We ran transition-state theory on optB88-vdW//r²SCAN+rVV10 (no better than guessing on published processes) on the initial uptake of MoOF4 with no inhibitor on clean (110) surface of molybdenum in comparison with amorphous SiO₂ bearing 4.1 OH per square nanometer (precursor partial pressure 10 Pa) (remark: r2SCAN+rVV10 missed its lab check on sticking probabilities; first steps on ideal surfaces, not a film's selectivity; one patch of a glass that a learned potential made; the slab has a lower form; this approach missed its lab check on selectivity; uptake on Mo(110) may be too high) and found that its log10 of the ratio of the uptake rate on Mo(110) to that on SiO₂ at 250 °C is 0.1, its log10 of the ratio of the uptake rate on Mo(110) to that on SiO₂ at 400 °C is 0.8 and its log10 of the ratio of the uptake rate on Mo(110) to that on SiO₂ at 550 °C is 1.5.